Computed values

- TiC4 (space group R-3m): r2SCAN with the coupling to phonons r2SCAN Sommerfeld coefficient 2.73 mJ/(mol K²)
- β-SrCN2 (space group R-3m): r2SCAN+rVV10 total magnetic moment per atom 0.0 μ_B/atom